DFT results

Q: What does PBE0 give for N incorporated on the O sublattice neighboring S incorporated on the O sublattice (N_{O}–S_{O}) in monoclinic HfO2 (remark: N_O–S_O(+7) has rearranged away from the named sites; N_O–S_O(+7) may not be converged; the host may rearrange around N_O(+3); a level of N_O–S_O may be missing)?
A: The association energy (energy released on pairing) for N_{O}^{+3} + S_{O}^{+4} → (N_{O}–S_{O})^{+7} is 1.18 eV.

Q: What does r²SCAN give for the (110) surface plane of magnesium hafnium oxide MgHf2O5 (Cmcm) (outermost layer 2 O, subsurface O, from the bulk band edges)?
A: The electron affinity is 1.58 eV.

Task: estimate the r2SCAN+rVV10 with HSE06 band edges result for a missing P atom (V_{P}) in barium tin phosphide Ba3SnP3 (P2_1/c) (at (0.34, 0.03, 0.08), Wyckoff 4e, for the growth condition that minimizes the defect's E_f).
Answer: formation energy E_f of the defect with charge +1 for a Fermi level at the top of the valence band 0.12 eV

Q: What does r2SCAN with HSE06 band edges give for F incorporated on the O sublattice (F_{O}) in Al2 B2 Ba1 O7 (R32) (Wyckoff site 3b, x = 0, y = 0, z = 0.5)?
A: The no-phonon line energy for hole trapping by the defect in charge state -1 is 5.32 eV, the relaxation energy for hole capture in charge state -1 is 1.82 eV, the average phonon energy for hole capture in charge state -1 is 68 meV, the lower bound to the Huang-Rhys S factor for hole capture at a centre in charge state -1 is 26.8, the classical activation energy for non-radiative capture of a hole by the defect with charge -1 is 1.68 eV and the PL peak position for radiative hole capture by the -1 charge state is 3.50 eV.

Task: estimate the HSE06 result for a random substitutional alloy of CaxSr1−xO (x = 0.631) (Fm-3m).
Answer: calculated Eg 5.07 eV

Task: estimate the r2SCAN+rVV10 with HSE06 band edges result for O on F's site in In2GaF5 (C2/c) (site 4e at 0 0.84 0.25) (remark: further charges may be stable).
Answer: (+1/−1) level relative to the valence band maximum 0.90 eV and (+1/−1) level's depth below the conduction band minimum 2.01 eV

Task: estimate the r2SCAN with HSE06 band edges result for a B substitutional (B_{Ge}) in type-II clathrate Ge (8a (0.12, 0.12, 0.12)).
Answer: unpaired-electron count n_unp at a net charge of 0 1 and unpaired-electron count n_unp at a net charge of -1 0.00

Q: What does r²SCAN give for the (10-11) surface plane of GdAl3 intermetallic (R-3m) (outermost layer half a plane of GdAl, subsurface Gd)?
A: The surface energy γ is 1.26 J/m^2.

Q: What does r2SCAN with HSE06 band edges give for O vacancy in Sr4AlNbO8 (P21/c) (site 4e at 0.05 0.71 0.87) (remark: further charges may be stable)?
A: The unpaired-electron count n_unp at a net charge of +2 is 0.00, the unpaired-electron count n_unp at a net charge of +1 is 1 and the unpaired-electron count n_unp at a net charge of 0 is 0.00.

Task: estimate the r²SCAN result for the C1 N4 Sr4(101) surface (Pnma) (outermost layer Sr, subsurface N, N (out of CN), Sr, C (out of CN) and 2 N).
Answer: surface energy γ 0.64 J/m^2

Task: estimate the HSE06 result for the (201) surface of Ba7Ir6O19 (C2/m) (ending in BaO over Ir, from the bulk band edges).
Answer: electron affinity 3.39 eV

Task: estimate the r²SCAN result for As1 P1 U1 (P4/nmm).
Answer: dNN(As–As) 2.76 angstrom and dNN(U–P) 2.81 angstrom

Q: What does r²SCAN give for the (100) surface plane of CeCr2Al20 intermetallic (Fd-3m) (outermost layer 4 Al, subsurface Al)?
A: The WF is 4.34 eV.

Task: estimate the r2SCAN+rVV10 result for Ba2NiZn intermetallic (R3m).
Answer: calculated Eg 0.00 eV

Task: estimate the r²SCAN result for a neutral missing Eu atom (V_{Eu}) in europium niobium oxide Eu3NbO6 (P2_1/c) (2a position, fractional coordinates 0, 0, 0, europium-rich environment).
Answer: defect formation energy (no ionic relaxation) 6.06 eV and net moment change -9 μ_B

Q: What does r2SCAN+rVV10 give for the plutonium telluride PuTe3 (Cmcm)?
A: The energy of exfoliation is 22.8 meV Å⁻², the E_exfoliation is 54 meV atom⁻¹, the N(EF) of the monolayer is 0.36 per eV per atom, the monolayer work function is 5.02 eV and the single-layer total magnetization is 4.84 μB per formula unit.